First-principles data

At the DFT (r2SCAN) level, Zr₈AgAuIn₂ (#12) (+1% (001) biaxial strain) shows an electronic DOS in a window of about ±0.4 eV centered on the Fermi energy of 0.896 states/eV per atom and an avg. in-plane stress (+ = tension) of 0.901 GPa. At the HSE12s level, IrSiGe (#31) shows an electronic DOS in a window of about ±0.4 eV centered on the Fermi energy of 0.268 states/eV per atom and an enthalpy of mixing ΔH_mix from the Pnnm end members IrGe₂ and IrSi₂ of -9.410 meV atom⁻¹. At the vdW-DF-C09 level, Hf₂CrIn (#65) shows an electronic DOS in a window of about ±0.4 eV centered on the Fermi energy of 0.717 states/eV per atom. According to revTPSS, Ta2RuAl3 (P63/mmc) has an electronic DOS in a window of about ±0.4 eV centered on the Fermi energy of 0.638 states/eV per atom. At the DFT (r2SCAN) level, Zr4Nb4SnGe3 (Amm2) shows an electronic DOS in a window of about ±0.4 eV centered on the Fermi energy of 0.526 states/eV per atom and a highest Γ-point phonon frequency of the simulation cell of 276.4 cm-1. According to HSE12, Pt2Ag3Au3 (Fmmm) has an electronic DOS in a window of about ±0.4 eV centered on the Fermi energy of 0.233 states/eV per atom and a highest Γ-point phonon frequency of the simulation cell of 177.1 cm-1. According to DFT-PBEsol, Y₆AgAu₃In₂ (#107) has an electronic DOS in a window of about ±0.4 eV centered on the Fermi energy of 0.729 states/eV per atom, an isotropic shear modulus μ (Hill approximation) of 32.60 GPa, a modulus of elasticity (Hill average) of 86.09 GPa, a highest Γ-point phonon frequency of the simulation cell of 177.3 cm-1, an enthalpy of mixing ΔH_mix from the P4/mmm end members Y₃Ag₂In and Y₃Au₂In of -2.539 meV atom⁻¹ and a Poisson's ratio (Voigt–Reuss–Hill average) of 0.320. According to optB88-vdW, Ti₂VCu (#131) has an electronic DOS in a window of about ±0.4 eV centered on the Fermi energy of 1.131 states/eV per atom.